Ge$_{2}$Y$_{2}$Te$_{5}$ (P$\bar{3}$m1), biaxially strained by +3% in the (0001) plane / rev-vdW-DF2 / volume per atom: 32.0 Å³/atom
Al$_{4}$HfBa (F$\bar{4}$3m), biaxially strained by +2% in the (111) plane / MACE-MPA-0 (machine-learned potential) / volume per atom: 21.3 Å³/atom